Formula, Case, Functional, Remark, ²⁵Mg isotropic hyperfine coupling constant [MHz], ²⁵Mg axial hyperfine parameter b (A∥ = a + 2b) [MHz]
MgO (magnesium oxide), "N incorporated on the O sublattice complexed with Na incorporated on the Mg sublattice, charge -1, spin 1/2, about C4v symmetry, nucleus: Mg with 5 O at 2.09 to 2.14 Å and 1 N at 2.12 Å, 2.12 Å from the atom with the most spin, mean of 4 alike", r2SCAN on HSE06 geometries, the isotropic part lacks core polarization, 3.59, -0.17